rhombohedral MgSc (#166) by LAK → density of states within about 0.4 eV of the Fermi level 0.902 states/eV per atom
rock-salt scandium monoselenide (#225) by LAK → density of states within about 0.4 eV of the Fermi level 0.551 states/eV per atom
hexagonal Mg₆CdIn (#187) by LDA → density of states within about 0.4 eV of the Fermi level 0.384 states/eV per atom
IrRhAl2 (P4/mmm), 1 + 1 superlattice by r2SCAN → density of states within about 0.4 eV of the Fermi level 0.250 states/eV per atom, shear modulus (Hill average) 113.1 GPa, Young's modulus (Hill average) 291.9 GPa, Drude plasma energy (mean over directions) 4.503 eV, Drude plasma energy (in the basal plane) 4.530 eV, Drude plasma energy (along c) 4.448 eV
cubic Nb₃V (#225) by PBE → density of states within about 0.4 eV of the Fermi level 1.413 states/eV per atom
Li (Im-3m) by SCAN → density of states within about 0.4 eV of the Fermi level 0.464 states/eV per atom
ZrNbC2 (Pmmn), 2 + 2 superlattice by PBEsol → density of states within about 0.4 eV of the Fermi level 0.311 states/eV per atom, shear modulus (Hill average) 196.9 GPa, Young's modulus (Hill average) 477.6 GPa, Poisson's ratio (Hill average) 0.213, longitudinal speed of sound in a polycrystal 8.588 km/s, transverse speed of sound in a polycrystal 5.185 km/s [experiment: Zr0.5Nb0.5C (alloy, Fm-3m): Young's modulus 451 GPa (before irradiation)]
rhombohedral Zr₂NbB₆ (#166) by r2SCAN → density of states within about 0.4 eV of the Fermi level 0.187 states/eV per atom